compound; space group; system; theory; Seebeck coefficient at 900 K and a carrier concentration of 1e+18 cm⁻³ [μV/K]; Seebeck coefficient at 900 K and a carrier concentration of 1e+19 cm⁻³ [μV/K]; Seebeck coefficient at 900 K and a carrier concentration of 1e+20 cm⁻³ [μV/K]; Seebeck coefficient at 900 K and a carrier concentration of 1e+21 cm⁻³ [μV/K]
LuScO3; P63/mmc; holes; r²SCAN+SOC; 818; 619; 422; 235